Computed values

According to DFT (r2SCAN), tetragonal intermetallic Sr2Pt3Zn4In (space group P-4m2, no. 115) has an electrons per atom (filled shells, Pt 5d) of 9.4, a band centre from the Fermi level (filled shells, Pt 5d) of -3.02 eV, an electrons per atom (filled shells, Zn 3d) of 10, a band centre from the Fermi level (filled shells, Zn 3d) of -7.33 eV, an electrons per atom (filled shells, In 5s) of 1.5 and a band centre from the Fermi level (filled shells, In 5s) of -5.77 eV.
According to DFT (r2SCAN), cubic intermetallic CuAuZnAl (space group F-43m, no. 216) has an electrons per atom (filled shells, Al 3p) of 3.0 and a band centre from the Fermi level (filled shells, Al 3p) of -4.46 eV.
According to DFT (r2SCAN), orthorhombic calcium lanthanum copper silicide (CaLaCuSi3) (space group Fmmm, no. 69) has an electrons per atom (filled shells, Si 3p) of 3.2 and a band centre from the Fermi level (filled shells, Si 3p) of -3.19 eV.
According to DFT (r2SCAN), Rb5NpO6 (space group C2/m) has an electrons per atom (filled shells, Rb 4p) of 5.9, a band centre from the valence band top (filled shells, Rb 4p) of -9.93 eV, an electrons per atom (filled shells, Np 6d) of 1.8, a band centre from the valence band top (filled shells, Np 6d) of -2.52 eV, an electrons per atom (filled shells, Np 5f) of 3.5 and a band centre from the valence band top (filled shells, Np 5f) of -1.59 eV.
According to DFT (r2SCAN), hexagonal intermetallic Hf3Pd2PtAl3 (space group P-6, no. 174) has an electrons per atom (filled shells, Al 3p) of 2.4 and a band centre from the Fermi level (filled shells, Al 3p) of -3.09 eV.
According to r2SCAN+rVV10, Li(H2S)(SH) (space group C2/m) has an electrons per atom (filled shells, H 1s) of 0.6, a band centre from the valence band top (filled shells, H 1s) of -5.41 eV, an electrons per atom (filled shells, S 3p) of 4.7 and a band centre from the valence band top (filled shells, S 3p) of -2.17 eV.
According to DFT (r2SCAN), huntite-type DyAl3B4O12 has an electrons per atom (filled shells, Dy 5d) of 1.1, a band centre from the valence band top (filled shells, Dy 5d) of -3.14 eV, an electrons per atom (filled shells, Al 3p) of 0.7, a band centre from the valence band top (filled shells, Al 3p) of -4.47 eV, an electrons per atom (filled shells, B 2p) of 1.0 and a band centre from the valence band top (filled shells, B 2p) of -4.72 eV.
At the DFT (r2SCAN) level, orthorhombic ordered Sn0.5Ge0.5S (space group Pmm2, no. 25) shows an electrons per atom (filled shells, S 3p) of 4.5 and a band centre from the Fermi level (filled shells, S 3p) of -4.10 eV.
At the DFT (r2SCAN) level, hexagonal neodymium nickel boride (Nd3Ni13B2) (space group P6/mmm, no. 191) shows an electrons per atom (filled shells, Nd 5d) of 2.5, a band centre from the Fermi level (filled shells, Nd 5d) of -2.94 eV, an electrons per atom (filled shells, Ni 3d) of 8.8, a band centre from the Fermi level (filled shells, Ni 3d) of -2.02 eV, an electrons per atom (filled shells, B 2p) of 2.6 and a band centre from the Fermi level (filled shells, B 2p) of -4.32 eV.
At the r2SCAN+rVV10 level, monoclinic strontium magnesium tin chloride (SrMgSn2Cl8) (space group P2/m, no. 10) shows an electrons per atom (filled shells, Sn 5s) of 2.0, a band centre from the valence band top (filled shells, Sn 5s) of -4.58 eV, an electrons per atom (filled shells, Sn 5p) of 1.3, an electrons per atom (filled shells, Cl 3p) of 5.6 and a band centre from the valence band top (filled shells, Cl 3p) of -2.71 eV.
At the DFT (r2SCAN) level, tetragonal intermetallic BaZnIn2Sn (space group I4mm, no. 107) shows an electrons per atom (filled shells, In 5p) of 2.4, a band centre from the Fermi level (filled shells, In 5p) of -3.06 eV, an electrons per atom (filled shells, Sn 5s) of 1.5, a band centre from the Fermi level (filled shells, Sn 5s) of -7.53 eV, an electrons per atom (filled shells, Sn 5p) of 3.2 and a band centre from the Fermi level (filled shells, Sn 5p) of -2.69 eV.
At the DFT (r2SCAN) level, orthorhombic LiFrSO4 (space group Pnma, no. 62) shows an electrons per atom (filled shells, S 3p) of 1.2, a band centre from the valence band top (filled shells, S 3p) of -5.95 eV, an electrons per atom (filled shells, O 2p) of 5.0 and a band centre from the valence band top (filled shells, O 2p) of -2.56 eV.
At the r2SCAN+U level, Co2F5 (space group Cc) shows an electrons per atom (filled shells, Co 3d) of 6.9, a band centre from the valence band top (filled shells, Co 3d) of -3.84 eV, an electrons per atom (filled shells, F 2p) of 5.7 and a band centre from the valence band top (filled shells, F 2p) of -3.81 eV.
According to DFT (r2SCAN), orthorhombic intermetallic HfNiRhIr (space group Pmmm, no. 47) has an electrons per atom (filled shells, Ir 5d) of 8.0 and a band centre from the Fermi level (filled shells, Ir 5d) of -2.94 eV.
At the DFT (r2SCAN) level, orthorhombic scandium zirconium fluoride (Sc2ZrF11) (space group Ibam, no. 72) shows an electrons per atom (filled shells, Sc 3d) of 1.0, a band centre from the valence band top (filled shells, Sc 3d) of -2.73 eV, an electrons per atom (filled shells, Zr 4d) of 1.4, a band centre from the valence band top (filled shells, Zr 4d) of -3.14 eV, an electrons per atom (filled shells, F 2p) of 5.5 and a band centre from the valence band top (filled shells, F 2p) of -1.87 eV.
According to DFT (r2SCAN), hexagonal intermetallic Sc3Zr3In (space group P63/m, no. 176) has an electrons per atom (filled shells, In 5p) of 2.8 and a band centre from the Fermi level (filled shells, In 5p) of -2.16 eV.
At the DFT (r2SCAN) level, MgFe3Ru3P4 (space group P-6m2) shows an electrons per atom (filled shells, Fe 3d) of 6.7, a band centre from the Fermi level (filled shells, Fe 3d) of -3.01 eV, an electrons per atom (filled shells, Ru 4d) of 7.5, a band centre from the Fermi level (filled shells, Ru 4d) of -3.14 eV, an electrons per atom (filled shells, P 3p) of 3.7 and a band centre from the Fermi level (filled shells, P 3p) of -5.35 eV.
At the DFT (r2SCAN) level, monoclinic intermetallic Y3Cu2Al4 (space group C2/m, no. 12) shows an electrons per atom (filled shells, Y 4d) of 2.2, a band centre from the Fermi level (filled shells, Y 4d) of -2.12 eV, an electrons per atom (filled shells, Cu 3d) of 9.7, a band centre from the Fermi level (filled shells, Cu 3d) of -3.22 eV, an electrons per atom (filled shells, Al 3p) of 2.4 and a band centre from the Fermi level (filled shells, Al 3p) of -2.35 eV.
According to r2SCAN+U+rVV10, Ni(NO3)2·4H2O (space group P-1) has an electrons per atom (filled shells, N 2p) of 1.8, a band centre from the valence band top (filled shells, N 2p) of -7.92 eV, an electrons per atom (filled shells, H 1s) of 0.4, a band centre from the valence band top (filled shells, H 1s) of -7.34 eV, an electrons per atom (filled shells, Ni 3d) of 8.2 and a band centre from the valence band top (filled shells, Ni 3d) of -2.26 eV.
At the DFT (r2SCAN) level, ScNiPdSn (space group F-43m) shows an electrons per atom (filled shells, Sc 3d) of 1.9, a band centre from the Fermi level (filled shells, Sc 3d) of -2.57 eV, an electrons per atom (filled shells, Ni 3d) of 9.0, a band centre from the Fermi level (filled shells, Ni 3d) of -1.71 eV, an electrons per atom (filled shells, Pd 4d) of 9.3 and a band centre from the Fermi level (filled shells, Pd 4d) of -3.78 eV.
According to DFT (r2SCAN), monoclinic ordered CuInTe0.5S1.5 (space group C2, no. 5) has an electrons per atom (filled shells, Cu 3d) of 9.8, a band centre from the valence band top (filled shells, Cu 3d) of -1.84 eV, an electrons per atom (filled shells, In 5s) of 1.0, a band centre from the valence band top (filled shells, In 5s) of -6.80 eV, an electrons per atom (filled shells, In 5p) of 1.6 and an electrons per atom (filled shells, Te 5s) of 1.7.
At the DFT (r2SCAN) level, trigonal barium magnesium manganese hydride (BaMg2MnH8) (space group P-3m1, no. 164) shows an electrons per atom (filled shells, Ba 5p) of 6.0, a band centre from the valence band top (filled shells, Ba 5p) of -12.99 eV, an electrons per atom (filled shells, Mn 3d) of 6.2, a band centre from the valence band top (filled shells, Mn 3d) of -1.49 eV, an electrons per atom (filled shells, H 1s) of 1.5 and a band centre from the valence band top (filled shells, H 1s) of -3.77 eV.
According to DFT (r2SCAN), tetragonal intermetallic SrCa4Zn (space group P4/mmm, no. 123) has an electrons per atom (filled shells, Zn 3d) of 10 and a band centre from the Fermi level (filled shells, Zn 3d) of -7.12 eV.
According to DFT (r2SCAN), orthorhombic intermetallic Y5Ir2In4 (space group Pbam, no. 55) has an electrons per atom (filled shells, Y 4d) of 2.1, a band centre from the Fermi level (filled shells, Y 4d) of -2.20 eV, an electrons per atom (filled shells, Ir 5d) of 8.1, a band centre from the Fermi level (filled shells, Ir 5d) of -2.42 eV, an electrons per atom (filled shells, In 5s) of 1.2 and a band centre from the Fermi level (filled shells, In 5s) of -5.79 eV.
According to DFT (r2SCAN), orthorhombic intermetallic CaYPt (space group Pnma, no. 62) has an electrons per atom (filled shells, Y 4d) of 2.2, a band centre from the Fermi level (filled shells, Y 4d) of -2.13 eV, an electrons per atom (filled shells, Pt 5d) of 9.2 and a band centre from the Fermi level (filled shells, Pt 5d) of -3.39 eV.
According to DFT (r2SCAN), hexagonal intermetallic ThRhAl (space group P-62m, no. 189) has an electrons per atom (filled shells, Al 3p) of 2.0 and a band centre from the Fermi level (filled shells, Al 3p) of -2.63 eV.
At the r2SCAN+rVV10 level, Fr2AgAlCl6 (space group Fm-3m) shows an electrons per atom (filled shells, Ag 4d) of 9.9, a band centre from the valence band top (filled shells, Ag 4d) of -1.46 eV, an electrons per atom (filled shells, Al 3p) of 1.5, an electrons per atom (filled shells, Cl 3p) of 5.6 and a band centre from the valence band top (filled shells, Cl 3p) of -1.78 eV.
At the r2SCAN+U level, triclinic strontium cobalt oxide (Sr21Co14O43) (space group P-1, no. 2) shows an electrons per atom (filled shells, Co 3d) of 6.8, a band centre from the valence band top (filled shells, Co 3d) of -4.72 eV, an electrons per atom (filled shells, O 2p) of 5.2 and a band centre from the valence band top (filled shells, O 2p) of -2.36 eV.
At the r2SCAN+U level, TlPuBr5 (space group C2/c) shows an electrons per atom (filled shells, Tl 6s) of 2.0, a band centre from the valence band top (filled shells, Tl 6s) of -3.30 eV, an electrons per atom (filled shells, Tl 6p) of 0.7, an electrons per atom (filled shells, Pu 6d) of 2.3, an electrons per atom (filled shells, Pu 5f) of 4.9 and a band centre from the valence band top (filled shells, Pu 5f) of -1.91 eV.
According to DFT (r2SCAN), tetragonal intermetallic Hf4TiCu (space group P4/mmm, no. 123) has an electrons per atom (filled shells, Hf 5d) of 3.1, a band centre from the Fermi level (filled shells, Hf 5d) of -1.64 eV, an electrons per atom (filled shells, Ti 3d) of 2.8, a band centre from the Fermi level (filled shells, Ti 3d) of -1.13 eV, an electrons per atom (filled shells, Cu 3d) of 9.6 and a band centre from the Fermi level (filled shells, Cu 3d) of -3.52 eV.
At the r2SCAN+rVV10 level, monoclinic C2H4N12 (space group P21/c, no. 14) shows an electrons per atom (filled shells, C 2p) of 2.1, a band centre from the valence band top (filled shells, C 2p) of -6.14 eV, an electrons per atom (filled shells, H 1s) of 0.5, a band centre from the valence band top (filled shells, H 1s) of -6.59 eV, an electrons per atom (filled shells, N 2p) of 3.3 and a band centre from the valence band top (filled shells, N 2p) of -4.35 eV.
According to DFT (r2SCAN), Hf3Zr3GaBi2 (space group P-62m) has an electrons per atom (filled shells, Hf 5d) of 3.1, a band centre from the Fermi level (filled shells, Hf 5d) of -1.74 eV, an electrons per atom (filled shells, Zr 4d) of 3.1, a band centre from the Fermi level (filled shells, Zr 4d) of -1.71 eV, an electrons per atom (filled shells, Ga 4s) of 1.1 and a band centre from the Fermi level (filled shells, Ga 4s) of -6.97 eV.